{"compound": "Mo3NbSc2", "space_group": "R-3m, rhombohedral", "method": "r²SCAN", "average DOS within approximately ±0.2 eV of the Fermi level [states/eV per atom]": 1.241, "G_Hill [GPa]": 43.88, "Hill-averaged Young's modulus [GPa]": 120.2, "single-crystal elastic constant C11 [GPa]": 221.2, "single-crystal elastic constant C12 [GPa]": 131.4, "single-crystal elastic constant C13 [GPa]": 114.3}
{"compound": "Zr2Co2Cu", "space_group": "Immm", "method": "GGA-PBEsol", "average DOS within approximately ±0.2 eV of the Fermi level [states/eV per atom]": 0.913}